PBEsol ΔSCF on r2SCAN+rVV10 geometries run on HfO2(-111) (monoclinic, hydroxylated, 2.3 terminal OH nm⁻² + 2.3 bridging OH nm⁻²), I atom (in HfI3; bonded to Hf, and to Hf of the surface; one of 2 alike) of reacted HfI4 (split into HfI3 (on Hf and O) and I (on Hf)), coverage 0.76 per nm² (remark: its lab check passed, but had no case like this; other products may be lower) finished: I 3d5/2 core-electron binding energy (CEBE) from the adsorbate-free substrate's vacuum level on a scale anchored to one measured line = 624.49 eV
r2SCAN ΔSCF on r2SCAN+rVV10 geometries run on amorphous SiO2 with 4.1 Si-CH3 groups/nm², I atom (bonded to Hf; one of 4 alike) of intact adsorbed HfI4, coverage 0.69 per nm² (remark: its lab check passed, but had no case like this; one small patch, and a learned potential made the glass; at best metastable, as a reacted form is lower) finished: I 3d5/2 core-electron binding energy (CEBE) from the adsorbate-free substrate's vacuum level on a scale anchored to one measured line = 623.79 eV
RPBE ΔSCF on r2SCAN+rVV10 geometries run on clean RuAl(110) surface, I atom (bonded to Hf, and to Al and 2 Ru of the surface; one of 2 alike) of intact adsorbed HfI4, coverage 1.00 per nm² (remark: its lab check passed, but had no case like this; partly dissociated, with a bond stretched by over 18%) finished: I 3d5/2 core-electron binding energy (CEBE) from EF on a scale anchored to one measured line = 619.93 eV
PBEsol ΔSCF on r2SCAN+rVV10 geometries run on (2×2)-O/Ru(0001) (0.25 ML, hcp hollow), I atom (in ISi; bonded to Si) of reacted SiI4 (split into ISi (on O and Ru) and 3 × I (on Ru)), coverage 0.99 per nm² (remark: its lab check passed, but had no case like this; other products may be lower) finished: I 3d5/2 core-electron binding energy (CEBE) from EF on a scale anchored to one measured line = 619.54 eV
PBEsol ΔSCF on r2SCAN+rVV10 geometries run on amorphous Al2O3 surface at a coverage of 7.2 OH per nm², I atom (bonded to Ti; accepting an H bond from O; one of 3 alike) of intact adsorbed TiI4, coverage 0.90 per nm² (remark: its lab check passed, but had no case like this; one small patch, and a learned potential made the glass; the surface is metastable, as it has a lower form; partly dissociated, with a bond stretched by over 18%; a bond of the surface opens) finished: I 3d5/2 core-electron binding energy (CEBE) from the adsorbate-free substrate's vacuum level on a scale anchored to one measured line = 623.93 eV
RPBE ΔSCF on r2SCAN+rVV10 geometries run on Ir(111) with a quarter monolayer of O adsorbed at fcc hollows in a (2×2) pattern, I atom (bonded to Si) of intact adsorbed SiH2I2, coverage 0.98 per nm² (remark: its lab check passed, but had no case like this; at best metastable, as a reacted form is lower; a charge-transfer final state, so the main line may lie higher) finished: I 3d5/2 core-electron binding energy (CEBE) from EF on a scale anchored to one measured line = 618.57 eV
HSE06 ΔSCF on r2SCAN+rVV10 geometries run on p(2×2) asymmetric-dimer reconstruction of clean Si(100), I atom (bonded to Si of the surface; one of 2 alike) of reacted SiI4 (split into I2Si (on Si) and 2 × I (on Si)), coverage 0.85 per nm² (remark: its lab check passed, but had no case like this; other products may be lower) finished: I 3d5/2 core-electron binding energy (CEBE) from the adsorbate-free substrate's vacuum level on a scale anchored to one measured line = 624.44 eV
RPBE ΔSCF on r2SCAN+rVV10 geometries run on uncovered (111) face of copper, I atom (in ISi; bonded to Si) of reacted SiI4 (split into ISi (on Cu) and 3 × I (on Cu)), coverage 1.14 per nm² (remark: its lab check passed, but had no case like this; other products may be lower; a charge-transfer final state, so the main line may lie higher) finished: I 3d5/2 core-electron binding energy (CEBE) from EF on a scale anchored to one measured line = 619.64 eV